Computed values

We ran hybrid DFT (HSE06) on a near-interface O vacancy in the nitrided SiO2/4H-SiC system on the polar (0001) and (000-1) faces (d = 0.9 Å into a-SiO2 from interface #1, 4H-SiC(0001) (Si face)/SiO2 (nitrided), site CN = 2 (Si)) (remark: one site in one model) and found that its net spin magnetic moment in charge state +2 is 0.00 Bohr magnetons and its R_min(Si-Si) across the vacancy (charge +2) is 3.66 Å.
We ran hybrid DFT (HSE06) on an O vacancy with added 2 H near the interface of amorphous SiO2 on amorphous InGaZnO4 (model 2) (0.5 Å into the amorphous SiO2 from interface 2) (remark: one site in one model) and found that its net spin magnetic moment in charge state +2 is 0.00 Bohr magnetons.